Computed values

Formula  Symmetry  Functional  Density of states within about 0.2 eV of the Fermi level [states/eV per atom]
ZnSnAs2  R3m  DFT (LDA)  0.084
Mg₄ZnGa  #97  vdW-DF3-opt1  0.391